First-principles data

Q: What does vdW-DF-C09 give for PdPbF6 (space group #166) (remark: doubtful)?
A: The harmonic mean of the directional hole effective masses is 2.357 m₀.

Task: estimate the optB88-vdW result for C2HI5 (space group Pnma) (at 1.5 GPa).
Answer: harmonic mean of the directional hole effective masses 1.628 m₀

Q: What does LDA give for C10H12P2O4 (space group #2) (pressure: 2 GPa)?
A: The harmonic mean of the directional hole effective masses is 1.696 m₀.

Task: estimate the r²SCAN result for C8H10N2 (space group #14) (pressure: 8 GPa).
Answer: harmonic mean of the directional hole effective masses 1.191 m₀

Q: What does r²SCAN give for Mg4MnSe4Te (space group #82)?
A: The harmonic mean of the directional hole effective masses is 0.552 m₀, the Hill shear modulus is 16.21 GPa, the Hill-averaged Young's modulus is 43.68 GPa, the stiffness matrix element C11 is 65.38 GPa, the stiffness matrix element C12 is 36.19 GPa and the stiffness matrix element C13 is 41.37 GPa.

Q: What does PBEsol give for Mg2Pb5S5Se2 (space group Cm)?
A: The harmonic mean of the directional hole effective masses is 0.254 m₀.

Task: estimate the PBEsol result for a sheet of yttrium iodide (YI3).
Answer: harmonic mean of the directional hole effective masses 0.675 m₀

Q: What does r2SCAN+D3(BJ) give for K2SI3Br3 (space group #42) (under biaxial strain of +0.8% in the (001) plane) (remark: doubtful)?
A: The harmonic mean of the directional hole effective masses is 0.832 m₀.

Q: What does r2SCAN+rVV10 give for Pb2ZnO2Cl2 (space group #12) (cell parameters taken from Sn2ZnO2Cl2)?
A: The harmonic mean of the directional hole effective masses is 1.154 m₀.

Q: What does PBEsol give for ZnWO4 (space group P2/c) (+2% biaxial strain in the (010) plane) (remark: doubtful)?
A: The harmonic mean of the directional hole effective masses is 1.425 m₀.

Q: What does PBEsol give for Ca2HfS4 (space group #55) (cell parameters taken from Sr2HfS4)?
A: The harmonic mean of the directional hole effective masses is 0.628 m₀.

Task: estimate the r²SCAN result for ZnSiCl6 (space group #148) (remark: doubtful).
Answer: harmonic mean of the directional hole effective masses 1.703 m₀